Calculated properties

At the rev-vdW-DF2 level, the reaction Co(tmeda)Cl* → CoCl* + tmeda* on Co/Si-terminated CoSi2(110) (tmeda: tetramethylethylenediamine) (remark: DFT didn't follow the whole path) shows a stretched Co-N bond length in the TS geometry (bond breaking) of 2.73 Å, a rigid-slab imaginary frequency at the first-order saddle point, given as a positive number of 74 cm-1, a net charge on the adsorbate at the saddle point (Bader partitioning) of -0.30 e and a zero-point vibrational energy correction to the forward reaction barrier of -0.03 eV.